Computed values

interstitial H near the interface of SiO2 on the polar faces of GaN, 3.6 Å into the amorphous SiO2 from interface 2, the N face, (000-1), of GaN against SiO2, bonded to 1 O at charge +1, bonded to 1 Ga at charge -1; HISS (remark: one site in one model; shallow levels aren't counted; includes a wider rearrangement of the stack); most stable defect charge state with the Fermi energy at the valence-band maximum of GaN 1 e; q (EF at GaN CBM) -1 e
N vacancy close to the GaN(0001)/Al2O3 interface, depth 3.5 Å in GaN, interface 2 = N-polar (000-1) GaN meeting Al2O3, 4 Ga nearest neighbours; TASK (remark: one site in one model; shallow levels aren't counted); most stable defect charge state with the Fermi energy at the valence-band maximum of GaN 3 e; q (EF at GaN CBM) -1 e